DFT results

## polar Pca2_1 HfO2(001) slab between the (110) faces of two iridium electrodes shorted together, 8 cation planes thick, fcc Ir strained to fit the film, abrupt single-domain model, polarization counted from cubic fluorite, polarized from bottom to top, with one O moved from the film's outermost layer into the electrode at the bottom interface, one per 79 Å², neutral cell
r2SCAN+rVV10 results
remark: not checked against measurements
net electrons gained by the bottom electrode's host atoms from the defect (QTAIM): 0.07
Bader electron transfer from the defect to the top electrode atoms: -0.05
Bader charge of the displaced O: -0.86 e
z-depth of the moved O relative to the electrode's first metal plane (positive into the electrode): 2.46 Å